With r²SCAN, we obtain for ZrPtZn3 in P21/m a C44 of 65.5 GPa, a C55 of 38.8 GPa, a C66 of 92.8 GPa, a C15 of -23.5 GPa, a C25 of 1.5 GPa and a C35 of -4.4 GPa.